Q: What does DFT-PBEsol give for Ti3VO8 (C2/m)?
A: The mean distance from Ti to its 6 nearest neighbours is 1.953 Å.

Task: estimate the PET-OMat-S (machine-learned potential) result for a (112̄0)-oriented surface of L11 CuNi (R3̄m, rhombohedral) (3.7 Å thick film).
Answer: surface energy 2.14 J/m2

Task: estimate the DFT-PBEsol result for ordered Sn₀.₅Ge₀.₁₂₅Si₀.₃₇₅ (R3m, rhombohedral) (ε_biaxial = +1%, strain plane (0001)).
Answer: lattice constant a 4.266 Å and lattice constant c 41.98 Å

Q: What does DFT-PBE give for the (010) surface of Sc4InN5 (Immm) (4.6 Å film)?
A: The calculated smallest direct gap is 1.071 eV.

Task: estimate the DFT-PBE result for ordered Ge₀.₅SiSn₀.₅C (P3m1, trigonal).
Answer: calculated band gap 0.00 eV

Q: What does DFT-PBEsol give for MgNiO₆Ti₂ (R3, rhombohedral)?
A: The lattice constant a is 5.019 Å and the lattice constant c is 13.75 Å.

Task: estimate the DFT (r2SCAN) result for Hf₂O₉Sr₃Ta (P4/mmm, tetragonal) (remark: doubtful: the average over energy may be far from the value at the Fermi level itself, and can even change the other way).
Answer: density of states within about 0.4 eV of the Fermi level 0.143 states/eV per atom

Q: What does DFT (LDA) give for rubidium cadmium chloride (Pm3̄m, cubic) (remark: doubtful)?
A: The hole mass (harmonic mean over directions) is 0.511 m_e.